Calculated properties

- monoclinic Bi₂ZnSnO₈ [#15]: r²SCAN ΔEf -1.24 eV atom⁻¹